Simulation summary

| formula | system | theory | remark | result |
|---|---|---|---|---|
| lone Cu adatom on stepped Au(111) at the B step (triangular microfacet) | - | RPBE | the same calculation in r2SCAN+rVV10 missed its lab check on barriers | Ed on the upper terrace (hop mechanism) 0.090 eV; hop barrier for an adatom attached at the step's foot, moving along the step 0.176 eV; interlayer hopping barrier Ea, upper step edge → lower terrace 0.332 eV; Ehrlich–Schwoebel barrier for hopping (step-descent saddle energy minus terrace saddle energy) 0.149 eV; step-descent barrier by exchange, from the upper step edge 0.193 eV; Ehrlich–Schwoebel barrier for exchange (step-descent saddle energy minus terrace saddle energy) 0.010 eV |
| gas-phase adduct of RhCl(CO)2 with HCOOH preceding protonolysis to Rh(HCOO)(CO)2 and HCl | total electron spin 0 | PBE0-D3(BJ)//ωB97X-D3(BJ) | not checked against measurements | enthalpy at 298 K with respect to the infinitely separated reactants -132.8 kJ mol⁻¹ |